Calculated properties

Hf2TaSnS8 (P3m1), Ti substituting for Hf (site 2 of 2), 1 in 8 by DFT-r2SCAN -> near-Fermi-level density of states (DOS, window half-width ≈ 0.4 eV) 0.208 states/eV per atom
monoclinic Ag2ZnSnSTe3 (Cm), tellurium-site bismuth (site 2 of 2), 1-in-12 replacement by r²SCAN+D3(BJ)-ATM (remark: doubtful: it includes the strain energy of another functional's geometry) -> substitutional energy 1.13 eV
monoclinic YSc2Ga3N6 (C2/m) by GAM -> calculated largest gap near EF 1.354 eV, calculated HOMO-LUMO gap 1.354 eV
tetragonal TiTaC2 (P4mm), tantalum-site niobium (site 1 of 3), 1-in-12 replacement by HSE12s -> near-Fermi-level density of states (DOS, window half-width ≈ 0.4 eV) 0.216 states/eV per atom
MgPt5Al2 (I4/mmm) by DFT-PBEsol -> calculated band gap Eg 0.00 eV
orthorhombic Ni5SnAs2 (Immm) by PET-OMat-S (machine-learned potential) -> volume per atom 13.8 Å³/atom
hexagonal PtCu3 (P6_3/mmc), platinum-site gallium, Ga doping level: 16.7% by DFT-PBEsol -> near-Fermi-level density of states (DOS, window half-width ≈ 0.4 eV) 0.328 states/eV per atom
hexagonal Sc3Rh2In4 (P-6), indium-site cadmium (12-fold site), 1-in-12 replacement by DFT-PBEsol -> substitutional energy 0.57 eV
trigonal In2TeSe (P-3m1), 2D slab, 2 monolayers by evGW0@r²SCAN -> calculated band gap Eg 2.09 eV
monoclinic MnFe3Sn2F12 (C2) by DFT-r2SCAN -> net magnetic moment μ 0.94 μB per atom
rhombohedral Sr2CaP2O8 (R-3m) by DD-RSH-CAM -> calculated largest gap near EF 9.702 eV, calculated HOMO-LUMO gap 9.702 eV
monoclinic Fe5Ni7(1 0 0) (C2/m), 10.5 Å thick film by WC -> calculated band gap Eg 0.00 eV